[DFT (LDA)] TiSnSSe3, sheet, +2% uniaxial strain along a shortest lattice vector: in-plane uniaxial stress (+ tensile, − compressive) = 0.572 N/m
[DFT (LDA)] NiSnO2Cl2, two-dimensional crystal, +0.75% uniaxial strain along the shortest lattice vector (remark: doubtful): in-plane uniaxial stress (+ tensile, − compressive) = 0.874 N/m
[PET-OMat-S (machine-learned potential)] SnO, sheet, +4% uniaxial strain in its plane, at right angles to a shortest lattice vector: in-plane uniaxial stress (+ tensile, − compressive) = -0.443 N/m
[DFT (LDA)] HfZrSn2Se8, two-dimensional crystal, -1.2% uniaxial strain along the shortest lattice vector: in-plane uniaxial stress (+ tensile, − compressive) = -0.051 N/m
[DFT-PBEsol] ZrSnSe2Te2, two-dimensional crystal, ε = +4.8% along the shortest lattice translation, zero transverse strain: in-plane uniaxial stress (+ tensile, − compressive) = 2.406 N/m
[DFT (LDA)] NbWTe4, two-dimensional crystal, ε = +3% along the shortest lattice translation, zero transverse strain: in-plane uniaxial stress (+ tensile, − compressive) = 2.225 N/m